[r2SCAN meta-GGA] MgCd2ZnSe4 (R3m): ρ_calc = 4.908 g/cm^3, avg. NN distance rNN = 2.550 angstrom, length of lattice vector a = 4.218 angstrom, unit cell dimension c = 41.54 angstrom, average of the 4 shortest interatomic distances from the Se site = 2.589 angstrom
[DFT-LDA] InAgO (Cmme): ρ_calc = 7.706 g/cm^3, avg. NN distance rNN = 2.130 angstrom, length of lattice vector a = 6.720 angstrom, b lattice parameter = 8.642 angstrom, unit cell dimension c = 3.543 angstrom, average of the 2 shortest interatomic distances from the Ag site = 2.081 angstrom
[DFT (PBEsol)] Pb3ZnSnS5 (I4mm): ρ_calc = 6.684 g/cm^3, avg. NN distance rNN = 2.586 angstrom, length of lattice vector a = 4.106 angstrom, unit cell dimension c = 28.47 angstrom, average of the 2 shortest interatomic distances from the Zn site = 2.324 angstrom
[DFT (PBEsol)] CoFeTiO5 (Cm): ρ_calc = 5.032 g/cm^3, avg. NN distance rNN = 1.865 angstrom, length of lattice vector a = 9.293 angstrom, b lattice parameter = 3.690 angstrom, unit cell dimension c = 9.340 angstrom, lattice angle β of the conventional cell = 90.02 deg
[DFT (PBEsol)] PtAgCu2 (P4/mmm): ρ_calc = 13.22 g/cm^3, avg. NN distance rNN = 2.600 angstrom, length of lattice vector a = 4.316 angstrom, unit cell dimension c = 2.900 angstrom, average of the 12 shortest interatomic distances from the Pt site = 2.725 angstrom
[DFT (PBEsol)] SrCaAsI (Pmm2): ρ_calc = 3.175 g/cm^3, avg. NN distance rNN = 2.912 angstrom, length of lattice vector a = 4.825 angstrom, b lattice parameter = 4.903 angstrom, unit cell dimension c = 7.286 angstrom, average of the 4 shortest interatomic distances from the As site = 2.840 angstrom
[DFT (PBE)] Cd3SiO (Pm-3m): ρ_calc = 6.470 g/cm^3, avg. NN distance rNN = 2.495 angstrom, length of lattice vector a = 4.608 angstrom, average of the 2 shortest interatomic distances from the Cd site = 2.304 angstrom
[DFT (PBEsol)] Y2ScBiO6 (R3): ρ_calc = 6.233 g/cm^3, avg. NN distance rNN = 2.171 angstrom, length of lattice vector a = 5.714 angstrom, unit cell dimension c = 14.92 angstrom, average of the 6 shortest interatomic distances from the Y site = 2.274 angstrom
[r2SCAN meta-GGA] zinc-blende CdTe (F-43m), -0.5% uniaxial strain along [001]: ρ_calc = 5.657 g/cm^3, avg. NN distance rNN = 2.839 angstrom, smallest first-neighbour distance of cadmium = 2.839 angstrom, distance from Cd to its farthest first-shell neighbor = 2.839 angstrom, average transverse strain = 0.202 % [experimental value: unstrained CdTe (zinc blende, F-43m): density = 5.8 g/cm³]
[DFT (PBEsol)] ordered Ru2Ge0.5Sn0.5 (P-6m2): ρ_calc = 11.22 g/cm^3, avg. NN distance rNN = 2.538 angstrom, length of lattice vector a = 4.398 angstrom, unit cell dimension c = 5.262 angstrom, first-shell ⟨d⟩ at the Ru site = 2.785 angstrom
[r2SCAN meta-GGA] Ti2CS MAX phase: ρ_calc = 4.644 g/cm^3, avg. NN distance rNN = 2.247 angstrom, length of lattice vector a = 3.206 angstrom, unit cell dimension c = 11.23 angstrom, average of the 3 shortest interatomic distances from the Ti site = 2.159 angstrom [experimental value: density = 4.62 g/cm³ (theoretical density from lattice parameters), a = 3.21, c = 11.22 Å (MAX phase)]
[DFT (PBEsol)] Zn (P6/mmm): ρ_calc = 7.443 g/cm^3, avg. NN distance rNN = 2.565 angstrom, length of lattice vector a = 4.321 angstrom, unit cell dimension c = 2.707 angstrom, first-shell ⟨d⟩ at the Zn site = 2.759 angstrom [experimental value: Zn (distorted hcp, P63/mmc): density = 7.13 g/cm³]
[DFT (PBE)] SiNbN2 (I41/amd): ρ_calc = 6.207 g/cm^3, avg. NN distance rNN = 1.967 angstrom, length of lattice vector a = 4.367 angstrom, unit cell dimension c = 8.364 angstrom, average of the 6 shortest interatomic distances from the Si site = 2.092 angstrom
[r2SCAN meta-GGA] LaScAl2O6 (R32): ρ_calc = 5.405 g/cm^3, avg. NN distance rNN = 1.962 angstrom, length of lattice vector a = 5.254 angstrom, unit cell dimension c = 12.87 angstrom, average of the 3 shortest interatomic distances from the Sc site = 2.113 angstrom
[DFT (PBE)] PtNi3Ge4 (P21/m): ρ_calc = 9.432 g/cm^3, avg. NN distance rNN = 2.392 angstrom, length of lattice vector a = 5.964 angstrom, b lattice parameter = 3.557 angstrom, unit cell dimension c = 10.98 angstrom, lattice angle β of the conventional cell = 90.11 deg
[rev-vdW-DF2] NaBS2 (Pmc21): ρ_calc = 1.907 g/cm^3, avg. NN distance rNN = 2.042 angstrom, length of lattice vector a = 3.203 angstrom, b lattice parameter = 4.302 angstrom, unit cell dimension c = 12.37 angstrom, average of the 5 shortest interatomic distances from the Na site = 2.757 angstrom